First-principles data

Within SOGGA, Lu2Sr2O5 [P4/mmm, #123] is found to have a formation enthalpy of -3.04 eV per atom.

Within DFT-PBEsol, ZnN6 [C2, #5] (-2% biaxial strain in the (001) plane) is found to have an average volume per atom of 13.7 A^3/atom.

Within HSE12, CoIn2Ni2 [I4mm] is found to have a computed bandgap energy of 0.00 eV.

TiHf2NbO8 [Cm] (+2.4% uniaxial strain along [001]) was studied in DFT (r2SCAN) (remark: doubtful: the average over energy may be far from the value at the Fermi level itself, and can even change the other way), where its mean density of states in a window of roughly ±0.4 eV centred on EF equals 0.505 states/eV per atom.